DFT results

## ordered Bi2Sn0.5Si0.5O5 (space group #8)
SCAN results
remark: doubtful: it includes the strain energy of another functional's geometry
energy of mixing from Bi2SiO5 and Bi2SnO5 in the Cmc21 structure: 6.501 meV/atom

## SrAu2SnS4 (space group #23), (100) slab, 12.9 Å film
DFT-HSE06 results
computed smallest direct gap: 2.421 eV

## D03 Fe3Ga (space group #225), Zr substituting for Fe (next to 8 Fe), 1 in 24
PBEsol+DMFT results
largest lasting moment of a d shell in the paramagnet: 2.379 μB
largest instantaneous moment of a d shell: 2.651 μB

## Ru3P2 (space group P-3m1)
DFT (LDA) results
density of states within about 0.4 eV of the Fermi level: 0.575 states/eV per atom